First-principles data

amorphous SiO2 with 4.1 OH per nm², band of the antisymmetric deformation of CH3 bonded to C (mixed with the scissor of CH2 bonded to C and N; antisymmetric deformation of CH3 bonded to N; 6 modes per cell) at the reacting site after the step O-H* + Hf(NEtMe)4 → O-Hf(NEtMe)3* + HNEtMe, 1.5 nm² cell
functional: r2SCAN+rVV10
remark: one small patch, and a learned potential made the glass; the product may have lower forms
weight of the assigned motion in the band: 73 %